Crystal & Symmetry & Method & Formation energy [eV/atom] \\
\hline
Sc₂Au₆In & C2/m & MACE-MPA-0 (machine-learned potential) & -0.56 \\